Simulation summary

H interstitial in amorphous In-Zn-O (In:Zn = 1:1), mean across O sites with 4 Zn in the first coordination shell by r2SCAN meta-GGA (remark: a learned potential made the glass; not checked against measurements) → energy relative to the average O site, charge +1 0.00 eV